PBEsol run on cesium hexabromoplatinate, film with its surfaces parallel to the (110) planes, around 8 angstroms thick, outermost bromine swapped out for iodine finished: ionization potential = 5.64 eV
PBEsol run on metallic lead, film with its surfaces parallel to the (0001) planes, around 15 angstroms thick, outermost lead swapped out for germanium finished: average nearest-neighbor distance ⟨d_NN⟩ = 3.119 Å, thickness between the outermost atoms = 10.53 Å, substituent–host nearest-neighbor distance in the film = 3.039 Å